Computed values

At the DFT-HSE06 level, BaMnPF in P4/nmm, no. 129 shows a theoretical Eg (direct) of 1.99 eV, a ρ of 4.75 g/cm³ and an energy above the lowest-energy combination of other phases of -23 meV per atom.

According to r²SCAN+U, Ni₄B₂S₆O₂₅ in P3̄, no. 147 has a ρ of 3.45 g/cm³ and an energy above the lowest-energy combination of other phases of -12 meV per atom.